DFT results

hexagonal PaNi₅ (P6/mmm, #191); DFT (r2SCAN); signed spin polarisation of the current (majority +, minority −) -17 %; smallest principal plasma frequency 2.91 eV; largest plasma energy ħω_p along any direction 3.71 eV; ρλ product 11.8 10⁻¹⁶ Ω m²; ρλ figure of merit along the optimum axis 9.0 10⁻¹⁶ Ω m²; resistivity–mean free path product along the least favorable axis 13.9 10⁻¹⁶ Ω m²
hexagonal ThNi₂ (P6/mmm, #191); DFT (r2SCAN); signed spin polarisation of the current (majority +, minority −) 0.00 %; smallest principal plasma frequency 4.53 eV; largest plasma energy ħω_p along any direction 4.79 eV; ρλ product 9.4 10⁻¹⁶ Ω m²; ρλ figure of merit along the optimum axis 9.4 10⁻¹⁶ Ω m²; resistivity–mean free path product along the least favorable axis 9.4 10⁻¹⁶ Ω m²
CeNi5 (P6/mmm); DFT (r2SCAN); signed spin polarisation of the current (majority +, minority −) 17 %; smallest principal plasma frequency 3.10 eV; largest plasma energy ħω_p along any direction 3.99 eV; ρλ product 12.9 10⁻¹⁶ Ω m²; ρλ figure of merit along the optimum axis 9.4 10⁻¹⁶ Ω m²; resistivity–mean free path product along the least favorable axis 15.8 10⁻¹⁶ Ω m²
rhombohedral Lu₃ScAl₈ (R3m, #160); DFT (r2SCAN); signed spin polarisation of the current (majority +, minority −) 0.00 %; smallest principal plasma frequency 3.99 eV; largest plasma energy ħω_p along any direction 4.13 eV; ρλ product 14.8 10⁻¹⁶ Ω m²; ρλ figure of merit along the optimum axis 14.5 10⁻¹⁶ Ω m²; resistivity–mean free path product along the least favorable axis 15.5 10⁻¹⁶ Ω m²
Co2TiGe (Fm-3m); DFT (r2SCAN); signed spin polarisation of the current (majority +, minority −) 100 %; smallest principal plasma frequency 2.95 eV; largest plasma energy ħω_p along any direction 2.95 eV; ρλ product 26.1 10⁻¹⁶ Ω m²; ρλ figure of merit along the optimum axis 26.1 10⁻¹⁶ Ω m²; resistivity–mean free path product along the least favorable axis 26.1 10⁻¹⁶ Ω m²
hexagonal AcAl₂ (P6/mmm, #191); DFT (r2SCAN); signed spin polarisation of the current (majority +, minority −) 0.00 %; smallest principal plasma frequency 3.33 eV; largest plasma energy ħω_p along any direction 3.89 eV; ρλ product 19.4 10⁻¹⁶ Ω m²; ρλ figure of merit along the optimum axis 17.5 10⁻¹⁶ Ω m²; resistivity–mean free path product along the least favorable axis 24.8 10⁻¹⁶ Ω m²
orthorhombic TaIr₂ (Cmmm, #65); DFT (r2SCAN); signed spin polarisation of the current (majority +, minority −) 0.00 %; smallest principal plasma frequency 2.66 eV; largest plasma energy ħω_p along any direction 4.47 eV; ρλ product 17.3 10⁻¹⁶ Ω m²; ρλ figure of merit along the optimum axis 12.0 10⁻¹⁶ Ω m²; resistivity–mean free path product along the least favorable axis 29.0 10⁻¹⁶ Ω m²
rhombohedral Co₃AlSi₄ (R-3m, #166); DFT (r2SCAN); signed spin polarisation of the current (majority +, minority −) 0.00 %; smallest principal plasma frequency 2.59 eV; largest plasma energy ħω_p along any direction 5.11 eV; ρλ product 13.2 10⁻¹⁶ Ω m²; ρλ figure of merit along the optimum axis 10.0 10⁻¹⁶ Ω m²; resistivity–mean free path product along the least favorable axis 36.6 10⁻¹⁶ Ω m²
Re2MnOsIr4 (Pmma); DFT (r2SCAN); signed spin polarisation of the current (majority +, minority −) 0.00 %; smallest principal plasma frequency 1.94 eV; largest plasma energy ħω_p along any direction 4.67 eV; ρλ product 12.7 10⁻¹⁶ Ω m²; ρλ figure of merit along the optimum axis 9.4 10⁻¹⁶ Ω m²; resistivity–mean free path product along the least favorable axis 36.8 10⁻¹⁶ Ω m²
orthorhombic ordered Hf₀.₇₅Zr₀.₂₅Ni (Imm2, #44); DFT (r2SCAN); signed spin polarisation of the current (majority +, minority −) 0.00 %; smallest principal plasma frequency 3.04 eV; largest plasma energy ħω_p along any direction 4.22 eV; ρλ product 16.0 10⁻¹⁶ Ω m²; ρλ figure of merit along the optimum axis 12.0 10⁻¹⁶ Ω m²; resistivity–mean free path product along the least favorable axis 22.4 10⁻¹⁶ Ω m²
orthorhombic Re₃MnIr₄ (Pmma, #51); DFT (r2SCAN); signed spin polarisation of the current (majority +, minority −) 0.00 %; smallest principal plasma frequency 1.77 eV; largest plasma energy ħω_p along any direction 4.99 eV; ρλ product 15.7 10⁻¹⁶ Ω m²; ρλ figure of merit along the optimum axis 10.0 10⁻¹⁶ Ω m²; resistivity–mean free path product along the least favorable axis 57.4 10⁻¹⁶ Ω m²